{"formula": "ZnBi2Te4", "case": "isolated sheet, in-plane strain: +3.6%, biaxial", "xc": "GLLB-SC", "remark": "doubtful", "harmonic average of the effective mass of holes over crystal directions [mₑ]": 0.723}